compound, case, functional, remark, initial-state O 1s core-level binding energy shift relative to the O average in the defect-free film [eV], "O 1s BE shift (initial state only, same atom, defective minus pristine) [eV]"
amorphous Ga-Zn oxide (Ga:Zn = 5:1), "O atom (bonded to 2 Ga and 1 Zn; 3.59 Å from the defect) at interstitial H (charge +1; as a hydroxyl; nearest metals Ga at 2.3 Å, Ga at 2.5 Å, Zn at 2.6 Å, Ga at 2.6 Å and Zn at 3.1 Å)", DFT-r2SCAN, "not checked against measurements; a learned potential made the glass; without the cell's charged background, about 0.2 eV higher per unit of positive charge; with the core hole its sign may differ", -0.09, 0.24
amorphous indium gallium oxide with an atomic In:Ga ratio of 1:2, "O atom (bonded to 2 In and 2 Ga; to 1 In and 2 Ga without the defect; 3.98 Å from the defect) at an O vacancy with two H 3.5 and 4.1 Å away (charge 0; as two H on metals; the missing O was bonded to 1 In and 2 Ga; the metals nearest to the vacant site are Ga at 2.0 Å, In at 2.0 Å, Ga at 2.3 Å, In at 3.0 Å and In at 3.5 Å)", DFT-r2SCAN, not checked against measurements; a learned potential made the glass; with the core hole its sign may differ, 0.15, 0.10
amorphous In-Ga-Zn-O (In:Ga:Zn = 2:3:1), "O atom (bonded to 1 In, 1 Ga and 1 Zn; 3.30 Å from the defect) at an O vacancy (charge 0; the missing O was bonded to 1 In, 1 Ga and 2 Zn; nearest metals Ga at 1.3 Å, Zn at 1.8 Å, Zn at 1.9 Å, In at 2.4 Å and In at 3.3 Å)", DFT-r2SCAN, not checked against measurements; a learned potential made the glass; with the core hole its sign may differ, -0.04, -0.01
amorphous indium gallium oxide with an atomic In:Ga ratio of 1:1, "O atom (bonded to 3 In; 3.56 Å from the defect) at interstitial H (charge -1; as a hydroxyl; nearest metals Ga at 2.3 Å, In at 2.6 Å, In at 2.7 Å, Ga at 2.7 Å and Ga at 2.7 Å)", DFT-r2SCAN, "not checked against measurements; a learned potential made the glass; metals trap two of the electrons, and in HSE06 such forms are almost never as stable as charge +1; includes a lasting rearrangement of the glass; without the cell's charged background, about 0.2 eV higher per unit of positive charge; with the core hole its sign may differ", -0.24, 0.18
amorphous indium gallium oxide with an atomic In:Ga ratio of 1:5, "O atom (bonded to 3 Ga; 3.41 Å from the defect) at interstitial H (charge +1; as a hydroxyl; nearest metals Ga at 2.2 Å, Ga at 2.5 Å, In at 2.6 Å, Ga at 2.8 Å and Ga at 3.0 Å)", DFT-r2SCAN, "not checked against measurements; a learned potential made the glass; without the cell's charged background, about 0.2 eV higher per unit of positive charge; with the core hole its sign may differ", 0.12, 0.31
amorphous In-Ga oxide (In:Ga = 3:1), "O atom (bonded to 4 In; 2.83 Å from the defect) at an O vacancy (charge 0; the missing O was bonded to 2 In and 2 Ga; nearest metals Ga at 1.5 Å, Ga at 1.7 Å, In at 2.5 Å, In at 2.7 Å and In at 3.6 Å)", DFT-r2SCAN, not checked against measurements; a learned potential made the glass; with the core hole its sign may differ, 0.03, -0.04
amorphous indium zinc oxide with an atomic In:Zn ratio of 5:1, "O atom (neighbours In at 2.11 Å (which has 5 O), In at 2.12 Å (6 O), In at 2.13 Å (4 O); 2.41 Å from the defect) at an O vacancy (charge +2; the missing O was bonded to 4 In; nearest metals In at 2.4 Å, In at 2.4 Å, In at 2.6 Å, In at 2.7 Å and In at 3.6 Å)", DFT-r2SCAN, "not checked against measurements; a learned potential made the glass; without the cell's charged background, about 0.2 eV higher per unit of positive charge; with the core hole its sign may differ", 0.30, 0.67
amorphous indium zinc oxide with an atomic In:Zn ratio of 1:1, "O atom (bonded to 1 In and 2 Zn; 2.84 Å from the defect) at an O vacancy holding one H (charge +1; as H on metal; the missing O was bonded to 1 In and 3 Zn; nearest metals In at 1.8 Å, Zn at 2.1 Å, Zn at 2.3 Å, Zn at 3.1 Å and Zn at 3.3 Å)", DFT-r2SCAN, "not checked against measurements; a learned potential made the glass; includes a lasting rearrangement of the glass; without the cell's charged background, about 0.2 eV higher per unit of positive charge; with the core hole its sign may differ", -0.36, 0.01
amorphous In-Ga-Zn-O (In:Ga:Zn = 1:1:4), "O atom (bonded to 1 In and 3 Zn; 2.68 Å from the defect) at an O vacancy with one H 3.6 Å away (charge -1; as H on metal; the missing O was bonded to 2 In and 2 Zn; the metals nearest to the vacant site are In at 1.8 Å, In at 2.1 Å, Zn at 2.3 Å, Zn at 2.4 Å and In at 3.5 Å)", DFT-r2SCAN, "not checked against measurements; a learned potential made the glass; it may ionize in a larger cell; metals trap two of the electrons, and in HSE06 such forms are almost never as stable as charge +1; without the cell's charged background, about 0.2 eV higher per unit of positive charge; with the core hole its sign may differ", -0.26, 0.06
amorphous indium zinc oxide with an atomic In:Zn ratio of 1:2, "O atom (bonded to 4 Zn; 3.90 Å from the defect) at interstitial H (charge -1; as H on metal; nearest metals Zn at 1.7 Å, Zn at 1.7 Å, Zn at 2.6 Å, Zn at 2.7 Å and Zn at 2.9 Å)", DFT-r2SCAN, "not checked against measurements; a learned potential made the glass; usually not the lowest form at this charge; includes a lasting rearrangement of the glass; without the cell's charged background, about 0.2 eV higher per unit of positive charge; with the core hole its sign may differ", 0.31, -0.03
amorphous In-Ga-Zn oxide (In:Ga:Zn = 1:1:2), "O atom (neighbours Ga at 1.81 Å (which has 4 O), Ga at 1.99 Å (4 O), In at 2.13 Å (4 O); 2.36 Å from the defect) at an O vacancy with one H 2.2 Å away (charge -1; as H on metal; the missing O was bonded to 2 Ga and 1 Zn; the metals nearest to the vacant site are Ga at 1.6 Å, Zn at 1.7 Å, Ga at 2.7 Å, Zn at 3.1 Å and Zn at 3.2 Å)", DFT-r2SCAN, "not checked against measurements; a learned potential made the glass; metals trap two of the electrons, and in HSE06 such forms are almost never as stable as charge +1; includes a lasting rearrangement of the glass; without the cell's charged background, about 0.2 eV higher per unit of positive charge; with the core hole its sign may differ", -0.18, -0.97
amorphous Ga2O3, "O atom (bonded to 3 Ga; 2.36 Å from the defect) at an O vacancy with one H 2.6 Å away (charge -1; as H on metal; the missing O was bonded to 4 Ga; the metals nearest to the vacant site are Ga at 1.5 Å, Ga at 1.8 Å, Ga at 2.3 Å, Ga at 2.3 Å and Ga at 3.3 Å)", DFT-r2SCAN, "not checked against measurements; a learned potential made the glass; metals trap two of the electrons; without the cell's charged background, about 0.2 eV higher per unit of positive charge; with the core hole its sign may differ", -0.17, -0.44
amorphous gallium zinc oxide with an atomic Ga:Zn ratio of 1:2, "O atom (bonded to 4 Zn; 3.53 Å from the defect) at an O vacancy holding two H (charge 0; as two H on metals; the missing O was bonded to 1 Ga and 3 Zn; nearest metals Ga at 1.7 Å, Zn at 2.2 Å, Zn at 2.4 Å, Zn at 2.5 Å and Zn at 3.3 Å)", DFT-r2SCAN, not checked against measurements; a learned potential made the glass; includes a lasting rearrangement of the glass; with the core hole its sign may differ, -0.09, -0.11
amorphous In-Ga-Zn-O (In:Ga:Zn = 1:3:2), "O atom (bonded to 1 In and 2 Zn; 2.73 Å from the defect) at an O vacancy holding one H (charge -1; as H on metal; the missing O was bonded to 2 In, 1 Ga and 1 Zn; nearest metals Ga at 2.1 Å, In at 2.2 Å, Zn at 2.2 Å, In at 2.4 Å and Zn at 3.2 Å)", DFT-r2SCAN, "not checked against measurements; a learned potential made the glass; it may ionize in a larger cell; metals trap two of the electrons, and in HSE06 such forms are almost never as stable as charge +1; without the cell's charged background, about 0.2 eV higher per unit of positive charge; with the core hole its sign may differ", -1.03, -0.04
amorphous In-Ga-Zn-O (In:Ga:Zn = 1:4:1), "O atom (bonded to 3 Ga and 1 Zn; 2.95 Å from the defect) at an O vacancy (charge 0; the missing O was bonded to 2 Ga; nearest metals Ga at 1.7 Å, Ga at 1.7 Å, Zn at 2.7 Å, Ga at 2.9 Å and Zn at 3.1 Å)", DFT-r2SCAN, not checked against measurements; a learned potential made the glass; with the core hole its sign may differ, -0.54, 0.09
In2O3 in the amorphous phase, "O atom (bonded to 4 In; 2.97 Å from the defect) at an O vacancy (charge +2; the missing O was bonded to 4 In; nearest metals In at 2.2 Å, In at 2.6 Å, In at 2.7 Å, In at 2.8 Å and In at 3.6 Å)", DFT-r2SCAN, "not checked against measurements; a learned potential made the glass; includes a lasting rearrangement of the glass; without the cell's charged background, about 0.2 eV higher per unit of positive charge; with the core hole its sign may differ", -0.03, 0.08
amorphous In-Ga-Zn-O (In:Ga:Zn = 2:1:1), "O atom (bonded to 3 In and 1 Zn; 3.29 Å from the defect) at an O vacancy with one H 2.6 Å away (charge -1; as H on metal; the missing O was bonded to 1 In, 1 Ga and 2 Zn; the metals nearest to the vacant site are Ga at 1.6 Å, In at 1.7 Å, Zn at 2.2 Å, Zn at 2.3 Å and Zn at 3.6 Å)", DFT-r2SCAN, "not checked against measurements; a learned potential made the glass; metals trap two of the electrons, and in HSE06 such forms are almost never as stable as charge +1; without the cell's charged background, about 0.2 eV higher per unit of positive charge; with the core hole its sign may differ", -0.32, -0.06
amorphous indium gallium oxide with an atomic In:Ga ratio of 2:1, "O atom (bonded to 1 In and 2 Ga; 2.95 Å from the defect) at interstitial H (charge +1; as a hydroxyl; nearest metals In at 2.5 Å, In at 2.6 Å, Ga at 2.6 Å, In at 3.0 Å and In at 3.3 Å)", DFT-r2SCAN, "not checked against measurements; a learned potential made the glass; without the cell's charged background, about 0.2 eV higher per unit of positive charge; with the core hole its sign may differ", 0.26, 0.06
amorphous indium zinc oxide with an atomic In:Zn ratio of 1:5, "O atom (bonded to 2 In and 1 Zn; to 3 In and 1 Zn without the defect; 3.02 Å from the defect) at an O vacancy (charge 0; the missing O was bonded to 1 In and 3 Zn; nearest metals Zn at 1.6 Å, Zn at 2.1 Å, Zn at 2.3 Å, In at 2.6 Å and Zn at 3.3 Å)", DFT-r2SCAN, not checked against measurements; a learned potential made the glass; with the core hole its sign may differ, -0.09, -0.04
amorphous In-Ga-Zn-O (In:Ga:Zn = 4:1:1), "O atom (neighbours Zn at 1.97 Å (which has 5 O), Ga at 1.97 Å (4 O), In at 2.19 Å (3 O), In at 2.22 Å (6 O); 3.6 Å from the defect) at an O vacancy (charge 0; the missing O was bonded to 3 In; nearest metals In at 1.5 Å, In at 2.3 Å, In at 2.8 Å, In at 3.8 Å and In at 3.9 Å)", DFT-r2SCAN, not checked against measurements; a learned potential made the glass; includes a lasting rearrangement of the glass; with the core hole its sign may differ, 0.00, 0.56
amorphous In-Ga-Zn oxide (In:Ga:Zn = 2:1:2), "O atom (bonded to 2 In and 1 Zn; 2.94 Å from the defect) at an O vacancy (charge +2; the missing O was bonded to 2 In and 1 Zn; nearest metals In at 2.2 Å, In at 2.3 Å, Zn at 2.5 Å, Zn at 2.9 Å and Ga at 3.5 Å)", DFT-r2SCAN, "not checked against measurements; a learned potential made the glass; without the cell's charged background, about 0.2 eV higher per unit of positive charge; with the core hole its sign may differ", -0.05, 0.66
amorphous In-Ga-Zn-O (In:Ga:Zn = 3:1:2), "O atom (bonded to 1 In, 1 Ga and 2 Zn; 3.76 Å from the defect) at interstitial H (charge -1; as a hydroxyl; nearest metals In at 2.5 Å, In at 2.6 Å, Zn at 2.6 Å, Zn at 2.7 Å and Zn at 2.7 Å)", DFT-r2SCAN, "not checked against measurements; a learned potential made the glass; metals trap two of the electrons, and in HSE06 such forms are almost never as stable as charge +1; includes a lasting rearrangement of the glass; without the cell's charged background, about 0.2 eV higher per unit of positive charge; with the core hole its sign may differ", 0.37, 0.27
amorphous In-Ga-Zn-O (In:Ga:Zn = 1:3:6), "O atom (bonded to 1 In, 1 Ga and 2 Zn; 3.72 Å from the defect) at interstitial H (charge -1; as a hydroxyl; nearest metals Zn at 2.3 Å, Zn at 2.5 Å, Ga at 2.6 Å, Ga at 2.6 Å and Zn at 2.7 Å)", DFT-r2SCAN, "not checked against measurements; a learned potential made the glass; it may ionize in a larger cell; metals trap two of the electrons, and in HSE06 such forms are almost never as stable as charge +1; without the cell's charged background, about 0.2 eV higher per unit of positive charge; with the core hole its sign may differ", 0.35, 0.13
amorphous indium zinc oxide with an atomic In:Zn ratio of 1:3, "O atom (bonded to 3 Zn; 3.11 Å from the defect) at an O vacancy (charge +2; the missing O was bonded to 2 In and 1 Zn; nearest metals In at 2.4 Å, In at 2.4 Å, Zn at 2.7 Å, Zn at 3.0 Å and Zn at 3.4 Å)", DFT-r2SCAN, "not checked against measurements; a learned potential made the glass; without the cell's charged background, about 0.2 eV higher per unit of positive charge; with the core hole its sign may differ", -0.66, -0.01